First-principles data

crystal  space group  case  experiment  theory  result
crocoite (PbCrO4)  -  -  density = 6.12 g/cm³ (crocoite), cohesive energy = 2519.2 kJ/mol, or 4.3516 eV per atom (standard enthalpy of atomisation at 298 K)  r2SCAN  mass density 6.09 g/cm^3; energy above the convex hull of competing phases -94 meV atom⁻¹; energy of cohesion 4.69 eV atom⁻¹
Ti4CrBi2  No. 140  -  -  r2SCAN  mass density 7.77 g/cm^3; energy above the convex hull of competing phases -12 meV atom⁻¹; energy of cohesion 4.05 eV atom⁻¹; electronic density of states at the Fermi level N(EF) 0.25 per eV per atom
KVO3  No. 57  -  density = 2.848 g/cm³ (orthorhombic, calculated from measured cell, X-ray density)  r2SCAN  mass density 2.93 g/cm^3; energy above the convex hull of competing phases -19 meV atom⁻¹; energy of cohesion 5.35 eV atom⁻¹
CaCuGe  P-6m2  -  -  r2SCAN  mass density 4.90 g/cm^3; energy above the convex hull of competing phases 21 meV atom⁻¹; energy of cohesion 3.78 eV atom⁻¹; electronic density of states at the Fermi level N(EF) 0.36 per eV per atom
LiMgGe  No. 15  no spin  -  r2SCAN  mass density 3.31 g/cm^3; energy of cohesion 2.73 eV atom⁻¹; electronic density of states at the Fermi level N(EF) 0.142 per eV per atom
Zr6Fe16Si7  I4/mmm  -  -  r2SCAN  mass density 6.88 g/cm^3; energy above the convex hull of competing phases 66 meV atom⁻¹; energy of cohesion 5.29 eV atom⁻¹; electronic density of states at the Fermi level N(EF) 0.78 per eV per atom
B20 CoSi  No. 198  -  density = 6.58 g/cm³  r2SCAN  mass density 6.87 g/cm^3; energy above the convex hull of competing phases -104 meV atom⁻¹; energy of cohesion 5.16 eV atom⁻¹; electronic density of states at the Fermi level N(EF) 0.14 per eV per atom
KSrBP2O8  No. 9  -  KSrBP2O8 (tetragonal, I-42d): density = 3.1 g/cm³ (calculated from X-ray cell)  r2SCAN  mass density 3.06 g/cm^3; energy above the convex hull of competing phases -6 meV atom⁻¹; energy of cohesion 5.69 eV atom⁻¹